Computed values

With HSE06+D3(BJ), we obtain for Pt₃TeS₂Se₃ (P3m1) (remark: doubtful: it relaxed to a cell whose proportions differ from the given one's by over 8%) a ΔE_f of -0.46 eV per atom.

With LDA, we obtain for Cu₃S₂Se (R3m) a ΔE_f of -0.22 eV per atom.

Calculations on Ta4WMo (P4/mmm) with HSE06 yield a ΔE_f of -0.13 eV per atom.

With optB88-vdW, we obtain for Ta2HfAl9 (Fmmm) a ΔE_f of -0.34 eV per atom.

With HSE06, we obtain for Ba₂BO₃Br (P3̄m1) a ΔE_f of -2.85 eV per atom.

With MACE-MPA-0 (machine-learned potential), we obtain for intermetallic Hf₂Au₃Cu (P4mm) a ΔE_f of -0.47 eV per atom.

With r2SCAN+D3(BJ)-ATM, we obtain for MgScInGa (Pmmm) a ΔE_f of -0.47 eV per atom.

Calculations on Ga₄TeSeS₂ (Cm) with MS2 (remark: doubtful: it includes the strain energy of another functional's geometry) yield a ΔE_f of -0.55 eV per atom.

Calculations on Cd₂Hg₂Se₃Te (R3m) with vdW-DF3-opt1 (remark: doubtful: it includes the strain energy of another functional's geometry) yield a ΔE_f of -0.29 eV per atom.

With PET-OMat-S (machine-learned potential), we obtain for intermetallic ScNiCu (Cmcm) a ΔE_f of -0.38 eV per atom.

Calculations on CdPbTe2 (R3m) with MACE-MPA-0 (machine-learned potential) yield a ΔE_f of -0.36 eV per atom.

With SevenNet-0 (machine-learned potential), we obtain for YZnSn2 (P4/nmm) a ΔE_f of -0.49 eV per atom.

With HSE06, we obtain for La2CuZnN (P4/mmm) a ΔE_f of -0.53 eV per atom.

With TM, we obtain for Nb₄B₂SnSb (P6̄m2) (remark: doubtful: it includes the strain energy of another functional's geometry) a ΔE_f of -0.56 eV per atom.

With HSE06, we obtain for strontium platinum silicide (SrPt₃Si₂) (P6/mmm) a ΔE_f of -0.95 eV per atom.

With r2SCAN, we obtain for BaGa2Se2Te2 (Cccm) a ΔE_f of -1.10 eV per atom.

With PBEsol, we obtain for LaPd2Al (P63/mmc) a ΔE_f of -0.86 eV per atom.

Calculations on Ca₂Zn₂SiGe (C2/m) with PBEsol yield a ΔE_f of -0.52 eV per atom.

With vdW-DF-C09, we obtain for zirconium hafnium nitride (Zr₂HfN₃) (Immm) a ΔE_f of -2.25 eV per atom.

With BEEF-vdW, we obtain for lanthanum aluminum platinum germanide (La₄AlPt₃Ge₄) (C2) a ΔE_f of -0.97 eV per atom.

With LDA, we obtain for molybdenum vanadium carbide (MoVC) (I4̄2d) a ΔE_f of -0.28 eV per atom.

With MACE-MPA-0 (machine-learned potential), we obtain for ordered Cd₀.₇₅Zn₀.₂₅O (Pm) a ΔE_f of -1.23 eV per atom.

Calculations on intermetallic YPd₂Al₃ (P6/mmm) with PET-OMat-S (machine-learned potential) yield a ΔE_f of -0.85 eV per atom.

Calculations on Y₄Fe₄BC₃ (I4mm) with PBEsol yield a ΔE_f of -0.37 eV per atom.